{"compound": "Rb₂NbO₃F", "space_group": "#107", "system": "(100)-oriented surface, 6.0 Å thick film", "method": "LDA", "remark": "doubtful: it includes the strain energy of another functional's geometry", "surface energy per unit area [J m-2]": 0.91}
{"compound": "In4PAs3", "space_group": "R-3m", "system": "neutral In vacancy (next to 6 As), 32-atom cell", "method": "r²SCAN", "average outward displacement of the defect's nearest neighbors [angstrom]": 0.015, "largest displacement of a host atom [angstrom]": 0.364}
{"compound": "Cu₃SeSCl₂", "space_group": "#5", "method": "PBEsol", "cell volume per atom [Å³ per atom]": 20.8}
{"compound": "In2AlAsSb2", "space_group": "I-4m2", "system": "neutral Al interstitial, 30-atom cell, from the pure elements", "method": "r2SCAN+rVV10", "ΔEf [eV]": 2.47}
{"compound": "MgCdHf₂Bi₂", "space_group": "#63", "method": "r²SCAN", "cell volume per atom [Å³ per atom]": 24.5}
{"compound": "Ti₂CN", "space_group": "#156", "system": "molybdenum substituting for titanium (site 1 of 6), substituted fraction x = 1/24", "method": "PBEsol", "density of states N(E) averaged over approximately EF ± 0.4 eV [states/eV per atom]": 0.335}
{"compound": "Nb3Ir", "space_group": "Pm-3n", "system": "Al substituting for Ir, 1 in 8", "method": "r2SCAN+SOC", "remark": "doubtful: it includes the strain energy of another functional's geometry", "substitutional energy [eV]": 1.04}
{"compound": "LaZnAs2", "space_group": "P4/nmm", "system": "(100) surface, 6.1 Å film", "method": "r²SCAN", "density of states N(E) averaged over approximately EF ± 0.2 eV [states/eV per atom]": 0.371}
{"compound": "BeTl₂GeTe₄", "space_group": "#121", "method": "PBEsol", "elastic stiffness constant C44 [GPa]": 16.56, "Poisson's ratio from the Hill-averaged bulk and shear moduli": 0.280, "polycrystalline longitudinal sound velocity [km s⁻¹]": 2.639, "speed of sound (shear waves, polycrystal) [km s⁻¹]": 1.460, "ΘD (elastic) [K]": 158.8, "hole eff. mass (directional harmonic avg.) [m₀]": 0.556}
{"compound": "HfScZnAl₃", "space_group": "#160", "method": "HSE06", "computed Eg [eV]": 0.00}
{"compound": "Ag5Se", "space_group": "P-62m", "system": "(10-10) surface, 17.5 Å film", "method": "HISS", "computed Eg [eV]": 0.00}
{"compound": "Y₂ScGa₉", "space_group": "#123", "method": "PBEsol", "a [angstrom]": 4.154, "length of lattice vector c [angstrom]": 12.50}
{"compound": "Y₅Ag", "space_group": "#123", "method": "r2SCAN+D3(BJ)+SOC", "cell volume per atom [Å³ per atom]": 29.7}
{"compound": "RbSr2TaO5", "space_group": "Immm", "system": "(010) surface, 12.5 Å film", "method": "HSE06", "surface energy per unit area [J m-2]": 0.99}
{"compound": "V₅Se₄", "space_group": "#87", "system": "lithium substituting for vanadium (12-fold site), substituted fraction x = 1/15", "method": "PBEsol+DMFT", "maximum long-time d-shell magnetic moment in the paramagnetic phase [μB]": 0.536, "instantaneous d-shell moment (maximum over sites) [μB]": 1.980}
{"compound": "ordered Ta₂W₀.₅Mo₀.₅", "system": "(110) thin film, film thickness ~9 Å", "method": "PBEsol", "density of states N(E) averaged over approximately EF ± 0.2 eV [states/eV per atom]": 0.888}